WNbCN (Pm) by r2SCAN meta-GGA => atomic volume 11.6 Å³ per atom
Pb₂GeSi₅ (Cmm2) by LAK => atomic volume 25.8 Å³ per atom